Calculated properties

compound; space group; case; theory; result
Hf2ZrTiN4; C2/m; -1% uniaxial strain along [100]; r2SCAN meta-GGA; "D(E) averaged from about 0.2 eV below to about 0.2 eV above E_F 0.357 states/eV per atom; elastic strain energy 1.322 meV/atom; uniaxial stress σ (positive in tension) -3.721 GPa"
orthorhombic V2MoC2; Cmc21, No. 36; using the V2CrC2 cell parameters; DFT (PBEsol); D(E) averaged from about 0.2 eV below to about 0.2 eV above E_F 0.543 states/eV per atom